{"compound": "Co(acac)2 adsorbed on Si-terminated CoSi2(111) precovered with 6.1 Co per nm²", "system": "1.49 nm² cell, acac: acetylacetonate", "method": "rev-vdW-DF2", "remark": "this method missed its lab check on clean surfaces", "surface binding energy of the adsorbate, E_b (negative if bound) [eV]": -3.21, "change in adsorption energy relative to the clean surface (positive = weaker binding) [eV]": -1.23}